## SiC (silicon carbide) (P-6m2)
non-SCC DFTB (tight binding) results
structural energy difference relative to the R3m form: 1313 meV per atom